DFT results

RuCoTiSi6 [I4mm] | GGA-PBE (remark: doubtful: it includes the strain energy of another functional's geometry) | formation energy per atom: -0.34 eV per atom
Mn4NiO5 [Amm2] | PBE+U | formation energy per atom: -1.76 eV per atom
Li2Rh2NiSi2 [Pbam] | GGA-PBE | formation energy per atom: -0.61 eV per atom
TiCrC [P3m1] | GGA-PBE | formation energy per atom: -0.39 eV per atom
Al2TaNbSe8 [C2/m] | SevenNet-0 (machine-learned potential) | formation energy per atom: -0.64 eV per atom
Mg3B2S6 [Pnnm] | PBE+D3 (remark: doubtful: it includes the strain energy of another functional's geometry) | formation energy per atom: -1.15 eV per atom
NiCuIn4 [I422] | MACE-MPA-0 (machine-learned potential) | formation energy per atom: -0.06 eV per atom
TaVO5 [Pnma] | PBE+U | formation energy per atom: -2.90 eV per atom
Cu2InGaO4 [C2/m] | GGA-PBEsol | formation energy per atom: -1.24 eV per atom
TaMo3SeTe7, sheet | PET-MAD-S 1.6 (machine-learned potential) (remark: doubtful: it includes the strain energy of another functional's geometry) | formation energy per atom: -0.32 eV per atom
Zr4Nb2C3N3 [P-3m1], P-3m1 chemical order, 17% hetero-pairs | GGA-PBEsol | formation energy per atom: -1.31 eV per atom
CoNi3GeSi3 [Pm] | MACE-MPA-0 (machine-learned potential) | formation energy per atom: -0.47 eV per atom
NaScNb2O6 [P4/mmm] | GGA-PBE | formation energy per atom: -2.46 eV per atom
AuBi4 [Ccce] | PET-MAD-S 1.6 (machine-learned potential) | formation energy per atom: 0.08 eV per atom
Hf9Zr [P-6m2] | GGA-PBEsol | formation energy per atom: 0.00 eV per atom
Ga2Al3P2As3 [Cm] | GGA-PBEsol | formation energy per atom: -0.42 eV per atom